Simulation summary

HSE06 run on rutile tin(IV) oxide (P4₂/mnm, No. 136), Zn–H complex (Zn(Sn)–Hᵢ), charge 0, spin 1/2, about C1 symmetry, nucleus: Sn with 6 O at 2.01 to 2.15 Å, 2.15 Å from the atom with the most spin (remark: the isotropic part lacks core polarization) finished: a_iso(¹¹⁹Sn) = 142 MHz, axial component b of the tin-119 hyperfine tensor (A∥ = A_iso + 2b) = 5.64 MHz